r²SCAN predicts that F-decorated O vacancy near the interface of amorphous Al2O3 on amorphous InGaZn4O7 (at a depth of 0.2 Å in amorphous InGaZn4O7 from interface 2) (remark: one site in one model; a lower structure may be missing; includes a wider rearrangement of the stack; not checked against measurements) has a F binding energy relative to interstitial F 7.0 Å into a-InGaZn4O7, positive if bound, EF at the VBM of a-InGaZn4O7 of 1.77 eV, an energy to release F to an interstitial site 7.0 Å into amorphous InGaZn4O7, Fermi level at mid-gap of amorphous InGaZn4O7 of 1.77 eV and a binding energy of F relative to interstitial F at 7.0 Å into the amorphous InGaZn4O7, positive for bound, EF at the a-InGaZn4O7 CBM of 1.77 eV.